Calculated properties

At the r²SCAN+rVV10//rev-vdW-DF2 level, Ni(iPr-amd)2 adsorbed on Ni/Si-terminated NiSi(111) precovered with 7.8 Ni per nm² (1.54 nm² cell, iPr-amd: N,N'-diisopropylacetamidinate) (remark: the same calculation in rev-vdW-DF2 missed its lab check on clean surfaces; the surface itself rearranges; close to its periodic image, so may depend on the cell's size; it binds differently on the clean surface) shows a shift in adsorption energy vs. the clean surface (positive if weaker) of -0.67 eV. According to HSE06 on r²SCAN geometries, Zn-doped BAs (F-43m, 5.7×10²⁰ cm⁻³, 1.56% of B sites substituted) (periodically repeated neutral dopants, lattice constants fixed at the undoped r2SCAN values, no SOC) (remark: this method missed its lab check) has a rigid-band optical mass of the undoped host at the same hole density of 0.334 m_e and an unscreened Drude plasma frequency of the pure host with equivalent rigid-band hole doping of 1.53 eV. At the rev-vdW-DF2 level, the reaction SiH3Cl* → SiH3* + Cl* on Si-terminated Mo3Si(110) precovered with 3.7 N(CH3)2 per nm² (1.35 nm² cell) (remark: the layer rearranges into a higher form than its reference, and a lower one may exist; the search may have missed a lower arrangement of the layer) shows a TS Si···Cl distance (bond cleavage) of 2.66 Å, a TS imaginary mode frequency with a frozen slab (absolute value) of 81 cm⁻¹, a net Bader charge of the adsorbate at the transition state of -0.83 e and a ZPE(TS) − ZPE(reactant state) of -0.04 eV. At the ωB97M-V//ωB97X-D3(BJ) level, gaseous NiH(iPr-amd) (name: (N,N'-diisopropylacetamidinato)hydridonickel) shows an energy of the optimised anion relative to the vertically formed anion of -0.24 eV. According to HISS + one-dimensional multiphonon theory with HSE06 coupling, a N(Si)-C(i) pair in Si (spin magnetic moments of 1 and 0 μB in charge states 0 and -1, respectively) (remark: such values missed their lab check badly, and real capture can be far faster) has a direct multiphonon electron capture cross-section at room temperature, charge state 0 of 1.7e-14 cm². At the r²SCAN+rVV10 level, the band of the Si-H stretch of SiH bonded to two Ge and Si (2 modes per cell) at the reacting site before the step H* + H* → H2(g) (at the two atoms of one dimer (Si-H and Si-H)) on otherwise clean Si0.25Ge0.75(001)-2×1 (cell area 2.5 nm²) (remark: not checked against measurements) shows an infrared band strength per cell for out-of-plane polarisation of 31 km/mol. At the r²SCAN on HSE06 geometries level, Re on Al's site in alpha-Al2O3 (R-3c) (charge -1, spin 1/2, about C1 symmetry, nucleus: O with 3 Al at 1.81 to 1.93 Å and 1 Re at 2.09 Å, 2.09 Å from the atom with the most spin) (remark: in a test radical the isotropic part was over 25% off the all-electron value) shows an isotropic ¹⁷O hyperfine constant A_iso of -7.15 MHz and a ¹⁷O anisotropic hfi parameter (A∥ − a)/2 of -5.58 MHz. At the rev-vdW-DF2 level, the band of the bend of GeH bonded to B and two Ge (mixed with the Ge-B stretch of BH2 bonded to two Ge; skeletal bend at GeH bonded to B and two Ge; the lower in wavenumber of 2 such; one mode per cell) at the reacting site after the step BH3(g) → BH2* + H* (at the two atoms of one dimer (bare Ge and bare Ge)) on clean (2 × 1) Ge(001) surface (cell area 2.6 nm²) (remark: other bonds also changed, which the equation doesn't show; the product may have lower forms) shows a vibrational frequency in the harmonic approximation of 466 cm⁻¹. At the HISS level, a Si dangling bond (backed by three Si, a centre of the Pb family) near the interface of Si0.75Ge0.25(110)/SiO2 interface with Si0.75Ge0.25 pseudomorphically strained to Si (0.9 Å into the Si0.75Ge0.25 from interface 1, total charge 0, reaction: Si• + H2S → Si-SH + H) (remark: one path at one site in one model; the bonds that change differ from those named; the released atom ends up bonded, not free; the products have a lower arrangement; not checked against measurements) shows an EFS relative to neutral DB + H2S(g) of 0.64 eV. At the PBEsol on r²SCAN geometries level, Sb on Pd's site in amorphous Pd80Si20 (mean over sites) (remark: not checked against measurements; a learned potential made the glass; some hops differ from the host atom's; sites were chosen for an easy hop of the host's atom) shows a binding energy to a neighboring Pd vacancy (positive = attractive) of 0.26 eV. According to r²SCAN ΔSCF, a La(Zr)-Sr(Hf) pair in ordered Hf0.5Zr0.5O2 (Pc, monoclinic) (polar orthorhombic phase, Hf and Zr in alternate (001) planes, charge -1, atom: Sr with 7 O at 2.31 to 2.50 Å, part of the defect) (remark: such values missed their lab check, which had only other elements) has a Sr 3d core-level binding energy shift relative to substitutional Sr on the Hf site in charge state -2 of 0.65 eV, an initial-state component of the Sr 3d XPS chemical shift, referenced to strontium substituting for hafnium in the -2 charge state of 0.66 eV and a Sr 3d XPS shift due to final-state effects (referenced to strontium substituting for hafnium in the -2 charge state) of -0.01 eV. According to binary-encounter-Bethe (BEB) theory on G0W0 levels//ωB97X-D3(BJ), gaseous BH3(NHMe2) (name: (dimethylamine)trihydridoboron) (remark: not checked against measurements) has a Maxwellian electron-impact ionization rate coefficient at Te = 2 eV of 2.5e-16 m³/s, a Maxwellian electron-impact ionization rate coefficient at Te = 3 eV of 2.2e-15 m³/s, a Maxwellian electron-impact ionization rate coefficient at Te = 5 eV of 1.5e-14 m³/s and a Maxwellian electron-impact ionization rate coefficient at Te = 10 eV of 8.1e-14 m³/s.